Within r2SCAN meta-GGA, gersdorffite (NiAsS) (space group P2<sub>1</sub>3) is found to have a largest local moment of 0.36 μB, a saturation magnetic polarisation J<sub>s</sub> of 0.10 T, an abs(P(E<sub>F</sub>)) of 27 % and a lowest energy among non-FM spin configurations, referenced to FM of 0.8 meV per magnetic atom.